Experimentally, Fe (Im-3m) has a saturation moment per atom of 2.2 μB (bulk). Fe (iron) in No. 229 (spin-polarized, FM order) was studied in r²SCAN on rescaled RPBE geometries (remark: this functional tends to overestimate metals' moments), where its magnetic moment per atom equals 2.7 μB per atom.